Simulation summary

formula; symmetry; method; aggregate compressional wave velocity V_P [km/s]; polycrystalline transverse sound velocity [km/s]; elastic Debye temperature θ_D [K]
TiW2RuN2; Imm2; PBEsol; 6.007; 3.103; 456.5
Heusler SnFeCo₂; -; SevenNet-0 (machine-learned potential); 4.908; 1.569; 225.3
monoclinic Fe₃YLa₂Si₆; C2/m; PBEsol; 6.044; 3.218; 415.5
BaSrMgMoO6; F-43m; PET-MAD-S 1.6 (machine-learned potential); 6.529; 3.828; 540.0
cubic BiSr₃O; Pm3̄m; PET-OMAD-S (machine-learned potential); 3.319; 1.876; 207.2
monoclinic Cd₂ZnPt₆Rh₃; C2/m; PBEsol; 4.655; 2.355; 319.3
orthorhombic Mo₂Ta₂CN; Imm2; PBEsol; 6.246; 3.539; 504.2
Cu7Sn; Fm-3m; GFN1-xTB (tight binding); 4.141; 1.973; 274.1
cubic SnCuPdLu; F4̄3m; PET-MAD-S 1.6 (machine-learned potential); 3.779; 1.820; 233.0
Mg4Te3S; Cm; PBEsol; 3.952; 1.853; 199.3
cubic GaAuYMg; F4̄3m; PET-MAD-S 1.6 (machine-learned potential); 3.434; 1.420; 174.8
tetragonal GaAlAg₂S₄; I4̄; PBEsol; 4.815; 2.201; 268.6
Ti2Ir2Rh3Pt; Fmmm; PBEsol; 5.926; 3.419; 469.2
TiCuAl; Imma; PBEsol; 6.768; 3.950; 538.6
cubic Cu₅Ti; F4̄3m; MACE-MPA-0 (machine-learned potential); 5.287; 2.825; 400.1
orthorhombic Ru₆ZrHf₂Sc₃; Immm; PBEsol; 5.473; 2.941; 386.3